DFT results

ZrSnS$_4$ [Pmn2$_1$], point defect Bi$_{Sn}$, substituted fraction x = 1/4; HSE06 hybrid DFT (remark: doubtful: it includes the strain energy of another functional's geometry); substitution energy: 1.2 eV
Mg$_2$CdZn$_3$S$_6$ [Cm], point defect Br$_{S}$ (next to 2 Cd and 2 Zn), substituted fraction x = 1/12; r2SCAN meta-GGA; substitution energy: 1.9 eV
Pd5SnSe [P4/mmm], Pb substituting for Sn, 1 in 4; DFT (PBEsol); substitution energy: 1.0 eV
chalcopyrite CuBSe$_2$, point defect I$_{Se}$, substituted fraction x = 1/16; r2SCAN+rVV10; substitution energy: 2.3 eV
ordered Cd$_{0.5}$Hg$_{0.25}$Zn$_{0.25}$S [Pm], point defect In$_{Hg}$, substituted fraction x = 1/4; DFT (PBEsol); substitution energy: -0.1 eV
Hf$_2$CSe [R3m], point defect Mo$_{Hf}$ (site 1 of 2), substituted fraction x = 1/14; HSE06 hybrid DFT (remark: doubtful: it includes the strain energy of another functional's geometry); substitution energy: 3.0 eV
TiMnTe4 [P-3m1], P substituting for Te (next to 3 Ti), 1 in 16; r2SCAN meta-GGA (remark: doubtful: it includes the strain energy of another functional's geometry); substitution energy: 0.6 eV
MgLaZnIn2 [I-4m2], Si substituting for In, 1 in 10; PET-MAD-S 1.6 (machine-learned potential); substitution energy: -0.2 eV